Computed values

At the r²SCAN level, Co7Cu2Ag (Amm2) shows an average distance from Cu to its 10 nearest neighbors of 2.531 angstrom.